Simulation summary

According to RPBE//rev-vdW-DF2, N2O* decomposition to NO* and N* on the (0001) face of ruthenium carrying 2.5 acetylacetonate groups per square nanometer (1.59 nm² cell, acac: acetylacetonate) (remark: the clean surface's value is doubtful; the clean surface's cell may differ in width; the top lies below the separated reactants or products) has an energy of the transition state less that on the clean surface, both relative to the gas of -0.08 eV. At the optB88-vdW//rev-vdW-DF2 level, the reaction Mo(PhEt)2* → Mo(PhEt)* + PhEt* on Mo(321) precovered with 7.8 H per nm² (1.67 nm² cell, PhEt: ethylbenzene) (remark: the same calculation in rev-vdW-DF2 missed its lab check on clean surfaces' barriers; DFT didn't follow the whole path) shows an energy of the transition state less that on the clean surface, both relative to the gas of 1.01 eV. According to optB88-vdW//rev-vdW-DF2, CH3CH2I* decomposition to CH3CHI* and H* on the (111) face of rhodium carrying 1.9 acetylacetonate groups per square nanometer (1.57 nm² cell, acac: acetylacetonate) (remark: the same calculation in rev-vdW-DF2 missed its lab check on clean surfaces' barriers; the clean surface's cell may differ in width; the clean surface's value is doubtful) has an energy of the transition state less that on the clean surface, both relative to the gas of 0.60 eV. According to rev-vdW-DF2, the reaction Ir(CH2CHCH2)(CO)3* + O* → Ir(CH2CCH2)(CO)3* + OH* on Ir(111) precovered with 7.4 O per nm² (1.61 nm² cell) (remark: this method missed its lab check on clean surfaces' barriers; the barrier may be far too high, as the path may not begin at the reactant's lowest pose; the clean surface was searched harder than the layer; the clean surface's cell may differ in width) has an energy of the transition state less that on the clean surface, both relative to the gas of 2.14 eV.